When CH3C(CH3)NC(CH3)N adsorbed on Cu(111) is calculated with rev-vdW-DF2, the smallest bond length between N of the adsorbate and Cu of the surface is 1.94 Å, the d_C–C of the adsorbed species is 1.50 Å and the largest C-N bond length inside the adsorbate is 1.38 Å.